| formula | symmetry | system | theory | remark | result |
|---|---|---|---|---|---|
| initially bare cubic TaN(100), then modified (added O: 5.2 per nm²) | - | recoil ejection of N from the surface, N sitting 0.81 Å below the top atom, 3-fold coordinated to substrate Ta, kicked straight out along the normal, lateral cell area 0.77 nm², 0 K | r2SCAN molecular dynamics | not checked against measurements; r2SCAN probably overstates the slab's magnetism | outward kinetic energy left to the N once it has escaped (estimated after a recoil of 10.39 eV) 0.76 eV; outward kinetic energy left to the N once it has escaped (estimated after a recoil of 11.58 eV) 2.40 eV |
| hydroxylated monoclinic HfO2(-111), with 2.3 terminal OH and 2.3 bridging OH per nm², then modified (added HCl: 0.8 per nm²) | - | recoil ejection of HfCl from the surface, kick along the outward normal to the group HfCl as a whole, which has 6 Hf-O bonds to the surface and whose Hf lies 2.41 Å below the highest atom, 1.31 nm² cell at 0 K, one trajectory after a recoil of 14.87 eV, the departing fragment being the kicked atoms with any ligands that hung on them, less any that have broken away | r2SCAN molecular dynamics | may be off, as the trajectory didn't conserve energy well | greatest force pulling the departing fragment back 5.85 eV/Å; rise of the departing fragment at the greatest force 0.78 Å |
| amorphous SiO2 slab carrying 4.1 F atoms per nm² of surface | - | etch step (*O)SiF3 + FNO(g) → *ONO + SiF4(g) (FNO breaking the last Si-O back bond; once the site has reacted with 2 HF), at the Si atom initially coordinated to three F at 1.56, 1.57 and 1.57 Å and one O at 1.60 Å, breaking the 1.60 Å bond, 1.45 nm² supercell | r2SCAN+rVV10 | one patch of a glass that a learned potential made; one site of one small amorphous model; the surface is metastable, as it has a lower form | change in the cell's outward dipole (after the step, with any gaseous product gone, from the surface before the step) 0.27 e Å |
| reactant complex of the gas-phase protolysis Si(CH3)3(N(CH3)2) + CH3C(O)OH → Si(CH3)2(N(CH3)2)(OC(CH3)(O)) + CH4 | - | in the singlet electronic state | ωB97X-D3(BJ) | - | H-C distance (bond that the reaction forms) 3.04 Å; H-C Mayer bond order (bond that the reaction forms) 0.00 |
| the reaction Ni(PF3)4* → Ni(PF3)3* + PF3* on Al/Ni-terminated NiAl(110) precovered with 4.9 C2H5 per nm² | - | 1.64 nm² cell | harmonic transition-state theory on optB88-vdW//rev-vdW-DF2 | the same calculation in rev-vdW-DF2 missed its lab check on clean surfaces' barriers; no saddle was found on the path; may be too fast, as any rise to the separated fragments isn't counted | log10 of the forward rate constant in s⁻¹ (200 °C) 0.8; log10 of the forward rate constant in s⁻¹ (300 °C) 3.4; log10 of the forward rate constant in s⁻¹ (400 °C) 5.2; log10 of the reaction probability per collision from the gas (300 °C, if the layer doesn't block it) -7.9 |
| interstitial O near the interface of SiO2 on 4H-SiC(11-20) | - | 0.0 Å into the amorphous SiO2 from interface 1, bonded to 3 Si at charge +2, bonded to 2 Si at charge -2 | DFT (r2SCAN) | one site in one model; the defect moves or rebonds away from this site; the same calculation in HSE06 missed its lab check | transition level above valence band of 4H-SiC (0/-2) 2.17 eV |
| the gas-phase reaction Hf(CH3O)(MeCp)2(CH3) + cyclo[OSiH2OSiH2] → Hf(OSiH2OSiH2(cyclo[C(CH3)CHCHCHCH]))(CH3O)(MeCp)(CH3) | - | second reactant: a molecular model of a siloxane ring of two Si; surface modeled: silica | ωB97X-D3(BJ) | - | Hf-C distance (reacting bond in the first reactant) 2.50 Å; Hf-C Mayer bond order (reacting bond in the first reactant) 1.63; Hirshfeld charge on the Hf in the first reactant 0.56 e; Si-O distance (reacting bond in the second reactant) 1.68 Å; Si-O Mayer bond order (reacting bond in the second reactant) 1.06; Hirshfeld charge on the Si at the reaction site in the second reactant 0.5 e |
| α-germanium | - | nearest-neighbor S(Ge)–Al(Ge) pair, energetically preferred configuration in each charge state | DD-r2SCAN | - | lowest principal value of the elastic dipole (positive if it expands the crystal) (charge -1, Fermi level at the valence band top) -3.6 eV; middle principal value of the elastic dipole (positive if it expands the crystal) (charge -1, Fermi level at the valence band top) -1.9 eV; highest principal value of the elastic dipole (positive if it expands the crystal) (charge -1, Fermi level at the valence band top) 10.7 eV |
| single Ge-for-Ti substitution 4.2 Å deep in the Si-terminated C49-TiSi2(021) slab | - | lattice constants in the order a < c < b | RPBE on rescaled rev-vdW-DF2 geometries | the same calculation in rev-vdW-DF2 missed its lab check on pure metals; the real surface would probably be partly covered by its own adatoms | substitution energy (Ge taken from solid Ge, Ti returned to solid Ti) 4.57 eV |
| Au at the Σ13 (431)[-111] symmetric tilt grain boundary in bcc Mo | - | substituting on the most open Mo site, one solute atom per 1.01 nm² | DFT (r2SCAN) | this method missed its lab check | segregation energy from a substitutional site in bulk Mo (negative if bound) -0.79 eV |
| hydroxyl-covered (0001) face of alpha-Al2O3 with 15.3 bridged OH groups/nm² | - | band of the Al-O stretch of OH bonded to two Al (mixed with the Al-O stretch of OH bonded to two Al and Ti; the lower in wavenumber of 2 such; one mode per cell) at the reacting site after the step O-SiMe3* + TiCl4 → O-TiCl3* + SiMe3Cl (earlier: SiMe3(NMe2) binds at O-H and loses NMe2 as HNMe2), supercell cross-section 1.4 nm² | rev-vdW-DF2 | such values missed their lab check in r2SCAN+rVV10; the product may have lower forms; less sure, as it couples to atoms that were held | harmonic wavenumber 621 cm-1 |
| a single Zr adatom on W(211) | - | - | DFT (PBEsol) | - | distance to the nearest W atom (at the easiest hop's saddle) 2.63 Å; height above the clean surface's outermost atom (at the easiest hop's saddle) 1.36 Å; Bader charge (at the easiest hop's saddle) 0.85 e; magnitude of its Hirshfeld spin moment (at the easiest hop's saddle) 0.00 μB |
| vanadium mononitride (VN) | P-6m2 | Pd(N) | DFT (r2SCAN) | - | Bader charge of Pd -0.62 e; magnetic moment of Pd 0 μB; relaxation volume 15.0 Å³; shortest Pd-V distance 2.21 Å; shortest Pd-N distance 2.42 Å |
| antipolar orthorhombic (Pbca) HfO2 doped with 12.5 cat.% Sc, charge-compensated by oxygen vacancies on 3.12% of the O sites | - | film constrained in plane to the (001) net of the polar phase, biaxially strained by -2%, own lowest-energy orientation, alloy modeled by one Hf28Sc4O62 SQS | DFT-LDA | not checked against measurements | shortest edge of the pseudocubic cell 4.887 Å; middle edge of the pseudocubic cell 5.051 Å; longest edge of the pseudocubic cell 5.179 Å |
| 5-atom magnesium cluster on oxygen-covered Ru(0001) (1/4 monolayer, hcp hollows, 2×2) | - | - | r2SCAN+rVV10 | the slab's magnetism may be an artefact; this method missed its lab check; reactions weren't searched for, so a lower one may exist | energy of a form that breaks surface bonds, relative to the lowest intact form -4.41 eV |
| F diffusion away from the bulk at the Sc-terminated ScSi(010) surface | - | axes c < a < b, 1.7 F atoms/nm², from its most stable site 2.15 to 4.3 Å deep to that up to 2.15 Å deep | rev-vdW-DF2 | not checked against measurements | overall barrier (without zero-point energy) 1.73 eV; zero-point correction to the barrier -0.02 eV; rate prefactor (300 °C) 6.6e+12 s⁻¹ |
| diamond cubic elemental silicon | Fd-3m | F(Si), defect charge +1, F relaxes away from the ideal site | r2SCAN + T-matrix | not checked against measurements; rough, as an atom is too loosely held to be harmonic | lowest resonant phonon-scattering frequency (sharp or broad, from the scattering phase shifts) 1.5 THz |
| H2C2O4-mediated scission of the Ti–O bond of the TiO2 cluster model Ti(OH)3-OTi(OH)3 in water | - | 3 additional explicit water molecules, 1 M etchant, pathway in which the metal first binds the incoming group | ωB97M-V/SMD//B3LYP-D4 | this method missed its lab check; includes the metal's uptake of water; the metal may hold too few waters; forms with a further bridge, which can be much lower, were left out | electronic energy of the reactant complex relative to the separated reactants -106.3 kJ/mol; electronic energy of the first transition state relative to the separated reactants (Ti-O forms) -73.6 kJ/mol; electronic energy of the first intermediate relative to the separated reactants (with the bond whole and a new group other than water on the metal) -121.7 kJ/mol; electronic energy of the second intermediate relative to the separated reactants (with the bond whole and a new group other than water on the metal) -167.2 kJ/mol; electronic energy of the third transition state relative to the separated reactants (Ti-O breaks) -117.3 kJ/mol; electronic energy of the product complex relative to the separated reactants -151.8 kJ/mol |
| H_i in a-In-Zn-O (In:Zn = 1:2) | - | simulation cell of 156 atoms, sample ID 7 | HSE06 + transition-state theory with r2SCAN prefactors | a learned potential made the glass; the activation energy is too high, to judge by measurements; corrected for the glass's own relaxation | log10 of the defect's diffusivity in cm²/s (charge +1, at 100 °C) -15.4; log10 of the defect's diffusivity in cm²/s (charge +1, at 200 °C) -12.5; log10 of the defect's diffusivity in cm²/s (charge +1, at 300 °C) -10.6; log10 of the defect's diffusivity in cm²/s (charge +1, at 400 °C) -9.2 |
| amorphous Ga-Zn oxide (Ga:Zn = 1:2) | - | O atom (neighbours Ga at 1.83 Å (which has 4 O), Zn at 1.90 Å (3 O), Zn at 2.01 Å (4 O); 2.82 Å from the defect) at an O vacancy (charge 0; the missing O was bonded to 1 Ga and 3 Zn; nearest metals Zn at 1.5 Å, Ga at 1.7 Å, Zn at 2.0 Å, Zn at 3.1 Å and Zn at 3.2 Å), 1 eV broadening, energy scale calibrated to ZnO's measured peak | LAK with a full core hole on r2SCAN geometries | such values missed their lab check; a learned potential made the glass | peak energy of the O K-edge absorption (5th of 5 peaks) 545.7 eV |
| amorphous In-Ga-O with In:Ga = 2:1 | - | O atom (bonded to 1 In and 3 Ga; 2.90 Å from the defect) at an O vacancy holding one H (charge +1; as H on metal; the missing O was bonded to 2 In and 2 Ga; nearest metals Ga at 1.8 Å, In at 2.2 Å, Ga at 2.3 Å, In at 2.4 Å and Ga at 3.4 Å) | DFT (r2SCAN) | such values missed their lab check; a learned potential made the glass; the structure isn't a minimum in HSE06 | quadrupole coupling C_Q of ¹⁷O 5.06 MHz; field-gradient asymmetry η 0.17 |
| regular Si-O bond near the HfSiO4/Si(001) interface | - | 0.1 Å into the Si from interface 1, the upper (001) face of Si against HfSiO4, total charge 0, reaction: Si-O + HF → Si-F + H-O | r2SCAN+rVV10 | one path at one site in one model; the end is hardly a minimum; not checked against measurements | energy of the final state relative to the neutral site alone and HF in the gas 1.05 eV |
| aqueous cleavage of the Ti-N bond of Ti(OH)3-NHTi(OH)3 (a cluster model of the oxidised surface of a nitride of Ti) by NH2OH (by its O) | - | 3 additional explicit water molecules, 1 M etchant, pathway in which the metal first binds the incoming group | ωB97M-V/SMD//B3LYP-D4 | this method missed its lab check; includes the metal's uptake of water; the metal may hold too few waters; forms with a further bridge, which can be much lower, were left out | electronic energy of the reactant complex relative to the separated reactants -109.2 kJ/mol; electronic energy of the first transition state relative to the separated reactants (Ti-O forms and H transfer) -90.3 kJ/mol; electronic energy of the intermediate relative to the separated reactants (with the bond whole and a new group other than water on the metal) -115.0 kJ/mol |
| SiC | F-43m | S on C's site at the C core of the Lomer edge dislocation, Burgers vector 1/2⟨110⟩, line along ⟨110⟩, glide plane (001), core structure: 5/7 ring, one defect per 12.3 Å of line | HSE06 on r2SCAN geometries | not checked against measurements; the crystal between the cell's cores is strongly sheared | most stable charge state (at the core, Fermi level at mid-gap) 2 e; most stable charge state (in the bulk, Fermi level at mid-gap) 2 e; transition level above the bulk valence band (+2/+1, at the core) 1.98 eV; transition level above the bulk valence band (+1/0, at the core) 2.06 eV |